Simulation summary

When HfIn5Pt4 (space group #12) is calculated with vdW-DF2 (remark: doubtful: it includes the strain energy of another functional's geometry), the energy of mixing from Hf3Pt2 and In3Pt2 in the P-3m1 structure is -43.11 meV/atom.